We ran GGA-PBEsol on a (001) slab of orthorhombic Ta5Ru6Ni (Immm) (19.1 Å thin film) and found that its specific surface energy is 2.8 J/m^2.

We ran vdW-DF3-opt1 on the (110) surface of ScRuIn (I4mm) (7.1 Å film) (remark: doubtful: it includes the strain energy of another functional's geometry) and found that its specific surface energy is 1.6 J/m^2.

When a (11-20) slab of hexagonal DyCuSn (P63mc) (4.5 Å thin film) is calculated with GGA-PBEsol, the specific surface energy is 1.3 J/m^2.

We ran HSE on a (001) slab of monoclinic niobium(III) oxide (C2/c) (9.2 Å thin film) (remark: doubtful: it includes the strain energy of another functional's geometry) and found that its specific surface energy is 1.8 J/m^2.

We ran DFT-LDA on a (001) slab of tetragonal TiNi4P2 (P42/mnm) (8.8 Å thin film) (remark: doubtful: it includes the strain energy of another functional's geometry) and found that its specific surface energy is 2.4 J/m^2.

We ran SevenNet-0 (machine-learned potential) on a (010) slab of orthorhombic Y3Sn7 (Cmmm) (13.1 Å thin film) and found that its specific surface energy is 0.9 J/m^2.

When a (10-10) slab of trigonal Ti3MoAl2 (P-3m1) (11.6 Å thin film) is calculated with HSE (remark: doubtful: it includes the strain energy of another functional's geometry), the specific surface energy is 2.5 J/m^2.

When a (100) slab of monoclinic PtCuAl4 (C2/m) (13.4 Å thin film) is calculated with PET-OMat-S (machine-learned potential), the specific surface energy is 1.2 J/m^2.

We ran MACE-MPA-0+D3(BJ) (machine-learned potential) on a (010) slab of orthorhombic Na5InO4 (Pmmn) (11.4 Å thin film) and found that its specific surface energy is 0.9 J/m^2.

We ran r²SCAN on the (10-10) surface of NbMoSi (P-62m) (17.9 Å film) and found that its specific surface energy is 2.8 J/m^2.

We ran GGA-PBEsol on a (111) slab of cubic Pd6BBi2 (Fm-3m) (14.5 Å thin film) and found that its specific surface energy is 0.9 J/m^2.

We ran HSE on a (101) slab of tetragonal CaSc4Zn5 (P4/mmm) (9.9 Å thin film) (remark: doubtful: it includes the strain energy of another functional's geometry) and found that its specific surface energy is 1.4 J/m^2.